formula  symmetry  functional  result
hexagonal ThPdIn  No. 189  r2SCAN  density 10.76 g/cm³; energy above competing phases -53 meV/atom; cohesive energy 4.96 eV/atom; states at Fermi level 0.48 per eV per atom
tetragonal Zn<sub>5</sub>Al<sub>8</sub>  No. 87  r2SCAN  volume 15.5 Å³/atom